We ran RPBE on C at the bcc W Σ17 (530)[001] symmetric tilt grain boundary (area per solute atom of 0.88 nm²) (remark: only its sign in r2SCAN was checked against measurements) and found that its Rice-Wang embrittlement energy per solute atom, signed negative for embrittlers and positive for cohesion enhancers, solute at its lowest-energy site on either fracture surface is -0.66 eV. We ran r2SCAN+rVV10 on the etch step *YF3 + *O + HF(g) + HF(g) → *YF3-F + *O-H + HF(g) (HF splitting its H-F bond over YF3 and O, with a second HF as the proton's relay) on fluorinated bixbyite Y2O3(111), with 9.3 F per nm² (1.94 nm² cell) (remark: the surface has many forms, and lower ones may exist) and found that its barrier ZPE correction (referenced to the adsorbed initial state) is -0.01 eV, its vibrational zero-point correction to the saddle-point energy relative to the infinitely separated reactants is 0.16 eV, its zero-point vibrational energy (ZPVE) correction to the coadsorption energy of the two unreacted molecules is 0.17 eV and its change in zero-point energy from isolated reactants to isolated products is 0.09 eV.